## pyrite PtP₂
DFT (r2SCAN) results
bulk modulus: 192 GPa

## Ba₃In₂O₅F₂ in No. 139
derived from a search for surface states (r2SCAN) results
share of the crystal's semilocal gap that the face keeps: 100 %

## TbMo₂Al₄ in No. 139
DFT (r2SCAN) results
remark: 4f moments left out
magnetic moment: 0.00 μB per atom

## Ag₂BeSiS₄ (1 0 1) in No. 82
r2SCAN+rVV10 results
surface energy: 0.63 J/m²

## TiP₂ (0 1 1) in No. 62
DFT (r2SCAN) results
work function: 4.93 eV

## Cd4TeSe3 in I-42m
DFT (r2SCAN) results
bulk modulus: 48 GPa

## Ag₂CdSiS₄ in No. 7
r2SCAN+rVV10 results
shear modulus: 15 GPa
Young's modulus: 41 GPa

## KLa₂NbO₆ in No. 12, neutral Va_La, La-rich regime
DFT (r2SCAN) results
formation energy: 13.62 eV